Computed values

At the r2SCAN+rVV10 level, Tl2MgC2O6 (R-3m, #166) shows a shear modulus of 20 GPa and a Young's modulus of 52 GPa.
At the r2SCAN level, PbNiO3 (R3c) shows a largest atomic moment of 1.57 μB, a magnetisation of 0.00 T, a size of the spin polarisation at Fermi level of 0.00 % and a lead of parallel spins over the best other order of -81 meV per magnetic atom.